First-principles data

HSE06 predicts that technetium on the zirconium site (Tc(Zr)) in monoclinic ZrO2 (charge -3, spin 1, about C1 symmetry, nucleus: Tc with 4 O at 1.98 to 2.13 Å and 2 Zr at 2.71 to 2.75 Å, part of the defect and with the most spin) (remark: transition-metal guests' couplings missed their lab check; this charge is never the stable one; the ground state is unsure; the orbital term is left out, and may be large) has a ⁹⁹Tc Fermi contact coupling of -305 MHz and a ⁹⁹Tc dipolar hyperfine constant b (A∥ = a + 2b) of 66.5 MHz.